Simulation summary

Task: estimate the DFT (r2SCAN) result for a (001)-oriented Ca8PN4 surface [F-43m] (5.2 Å film) (remark: doubtful).
Answer: work function 2.3 eV

Task: estimate the DFT (r2SCAN) result for a (100)-oriented Zn2Au2Pd5 surface [C2/m] (11.2 Å film).
Answer: work function 4.8 eV

Task: estimate the r2SCAN+D3(BJ)-ATM result for the (11-20) surface of Cu6Al [R-3m] (6.5 Å film).
Answer: work function 4.4 eV

Task: estimate the hybrid DFT (HSE06) result for a (11-20)-oriented GaRhSr2 surface [R3m] (4.3 Å film).
Answer: work function 2.5 eV

Q: What does DFT (PBEsol) give for a (010)-oriented MoTa surface [C2/m] (9.0 Å film)?
A: The work function is 4.7 eV.

Task: estimate the DFT (PBEsol) result for a Sc substitutional on W in a sheet of tungsten diselenide (WSe2) (8.33% Sc).
Answer: work function 5.1 eV

Q: What does WC give for a (10-10)-oriented CuAu2Y3Mg3 surface [P-62m] (19.6 Å film)?
A: The work function is 2.6 eV.

Task: estimate the r2SCAN+SOC result for a (100)-oriented NbTi2B4 surface [Immm] (7.6 Å film).
Answer: work function 4.0 eV